Compound; Space group; System; Functional; Remark; Surface energy [J/m²]
Ga2Al2NP3(11-20) surface; P3m1, trigonal; thickness t = 5.5 Å; PBEsol+D3; doubtful: it includes the strain energy of another functional's geometry; 0.95
FeIr2Rh(1 0 0) surface; I4/mmm, tetragonal; thickness t = 7.6 Å; DFT (LDA); doubtful: it includes the strain energy of another functional's geometry; 3.49
L12 VRh3(3 1 1) surface; -; thickness t = 4.5 Å; DFT (r2SCAN); -; 2.58
V6WO12(11-20) surface; R-3, rhombohedral; thickness t = 8.9 Å; hybrid DFT (HSE06); doubtful: it includes the strain energy of another functional's geometry; 0.87
Ca2Pt2In(1 0 0) surface; C2/c, monoclinic; thickness t = 14.5 Å; hybrid DFT (HSE06); doubtful: it includes the strain energy of another functional's geometry; 1.05
SrCuNiF6; C2; (100) surface, 10.8 Å film; hybrid DFT (HSE06); -; 0.46
NiWO4(0 1 0) surface; P2_1/c, monoclinic; thickness t = 7.0 Å; PET-OMat-S (machine-learned potential); -; 0.94
Au3GeSb; P-1; (010) surface, 18.7 Å film; vdW-DF2; doubtful: it includes the strain energy of another functional's geometry; 0.26